DFT results

Compound; System; Theory; Remark; Partial charge of the attacked silicon from Bader analysis [e]; Partial charge (Bader) on the leaving O [e]; Bader charge on the Cl atom of the molecule [e]; Bader charge q(H) of the transferred atom [e]
low-density amorphous form of SiO2; reaction Si-O + HCl → Si-Cl + H-O of one molecule with one Si-O bond, pre-reaction complex, site: 1.64 Å Si–O bond selected for low product energy, Si coordinated by 4 O, leaving O by 2 Si, angle to the bond 134°; r²SCAN+rVV10; the glass is a bond-switching model; 3.27; -1.63; -0.32; 0.32